DFT results

We ran r2SCAN+rVV10 with HSE06 band edges on a HfS2 (0001)/cubic GeTe (111) stack and found that its valence-band offset (HfS2 minus GeTe) is -1.88 eV and its conduction-band offset (HfS2 minus GeTe) is -0.32 eV.

We ran r2SCAN+rVV10 on P4/nmm TaMoN(001) on P63mc CdSe(10-10) and found that its minimum interfacial distance is 2.53 Å and its potential step due to the interface dipole is -1.99 eV.

When RhSi (100) on ZrB2 (10-11) is calculated with r2SCAN+rVV10, the ideal work of separation is 3.16 J/m2, the minimum interfacial distance is 2.15 Å and the contact potential difference is 0.50 eV.

When a film of TiN (001) on ZnTiO3 (10−14) is calculated with r2SCAN+rVV10 (remark: this method failed a lab check: a work of adhesion's change between two substrates), the ideal work of separation is 1.38 J/m2, the metal–substrate work of adhesion Wa (not exceeding 2σ_metal) is 1.38 J/m2 and the contact angle (CA) is 103 degrees.

When Zr3GeO8 (001) on ZnP2 (001) is calculated with r2SCAN+rVV10, the ideal work of separation is 0.85 J/m2, the minimum interfacial distance is 2.09 Å and the potential step due to the interface dipole is -0.03 eV.

We ran r2SCAN+rVV10 with HSE06 band edges on R-3m CdCN2(01-12) on I-42m Zr3GeO8(001) and found that its valence-band offset (CdCN2 minus Zr3GeO8) is 2.13 eV and its conduction-band offset (CdCN2 minus Zr3GeO8) is 0.01 eV.

When the Ag3In/GaAs (110) contact is calculated with r2SCAN with HSE06 band edges (remark: this method failed its lab check), the barrier height ΦBn is 0.83 eV and the barrier height ΦBp is 0.40 eV.

We ran r2SCAN+rVV10 on Fm-3m TaC(100) on F-43m GaAs(110) and found that its minimum interfacial distance is 2.73 Å and its potential step due to the interface dipole is -1.08 eV.

When P63/mmc Ta2GaC(0001) on P63/mcm Ti5Si3(10-10) is calculated with r2SCAN+rVV10, the ideal work of separation is 5.01 J/m2, the minimum interfacial distance is 2.57 Å and the contact potential difference is 0.56 eV.

When Pm-3m BaNbO3(100) on P-42m AgIn5Se8(001) is calculated with r2SCAN+rVV10 (remark: this method failed a lab check: work of separation), the ideal work of separation is 1.07 J/m2.

We ran DFT-r2SCAN on the AuCu3/InGaP2 (001) contact and found that its interface energy per unit area is 0.79 J/m2.

We ran r2SCAN+rVV10 on a film of Pt (111) on BaWO4 (101) (remark: this method failed a lab check: a work of adhesion's change between two substrates) and found that its ideal work of separation is 0.63 J/m2, its metal–substrate work of adhesion Wa (not exceeding 2σ_metal) is 0.63 J/m2 and its contact angle (CA) is 134 degrees.

When LaTe (100) on ferroelectric orthorhombic ZrO2 (100) is calculated with r2SCAN+rVV10, the minimum interfacial distance is 2.30 Å and the potential step due to the interface dipole is -0.67 eV.

We ran r2SCAN+rVV10 on NbC (100) on monoclinic HfZrO4 (001) [ferroelectric hafnia (100)] (remark: this method failed a lab check: work of separation) and found that its ideal work of separation is 1.86 J/m2.

We ran r2SCAN+rVV10 on Fm-3m Au(111) on Pnma NiGe(101) and found that its ideal work of separation is 2.44 J/m2, its minimum interfacial distance is 2.52 Å and its contact potential difference is 0.55 eV.

When ZrH2 (101) on rhombohedral GeTe (11-20) is calculated with r2SCAN+rVV10 (remark: this method failed a lab check: work of separation), the ideal work of separation is 1.23 J/m2.

When CuMnAs (100) on cubic ZrO2 (111) is calculated with r2SCAN+rVV10 (remark: this method failed a lab check: work of separation), the ideal work of separation is 1.30 J/m2.

We ran r2SCAN with HSE06 band edges on crystalline Ti3TaN4 on HfO2, interfacial oxygen 2 nm⁻² (remark: a learned potential made the glass; doubtful) and found that its barrier height ΦBp is 3.905 eV.

We ran DFT-HSE06 on Si→C substitution at the NiSi(100)/Si(111) junction interface (1.3 × 10¹⁴ atoms per square centimeter) (remark: another sort of site lies lower; an idealized interface; the same calculation in r2SCAN failed its lab check) and found that its Schottky barrier height change for electrons relative to the clean interface is 0.09 eV.

We ran r2SCAN+rVV10 on K2HgO2 (101) on Gd2O3 (110) and found that its ideal work of separation is 0.88 J/m2, its minimum interfacial distance is 2.31 Å and its potential step due to the interface dipole is -2.19 eV.

We ran r2SCAN+rVV10 on YB6 (111) on SrZnO2 (001) (remark: this method failed a lab check: work of separation) and found that its ideal work of separation is 1.43 J/m2.

We ran r2SCAN+rVV10 with HSE06 band edges on a MnO2 (101)/hexagonal BN (0001) stack and found that its valence-band offset (MnO2 minus BN) is -0.95 eV and its conduction-band offset (MnO2 minus BN) is -4.70 eV.

When an InGaAs2 (100) [zincblende (110)]/AlInAs2 (112) [zincblende (110)] stack, fit 4 is calculated with r2SCAN+rVV10 (remark: not checked against measurements), the valence-band offset (InGaAs2 minus AlInAs2) is 0.26 eV and the conduction-band offset (InGaAs2 minus AlInAs2) is -0.63 eV.

When interfacial O occupying the N site at the Pt(311)/GaN(10-10) contact (2.02 × 10¹⁴ atoms per square centimeter) is calculated with DFT-r2SCAN (remark: a lone dopant may differ; an idealized interface; this method failed its lab check on Si and Ge), the n-type Schottky barrier ΦBn is 0.92 eV and the p-type Schottky barrier height is 1.44 eV.